## V<sub>5</sub>Al<sub>4</sub> in I4/mmm
DFT (PBEsol) results
average volume per atom: 14 Å^3/atom

## AgAlTiSe4 in I-4
SCAN results
average volume per atom: 26 Å^3/atom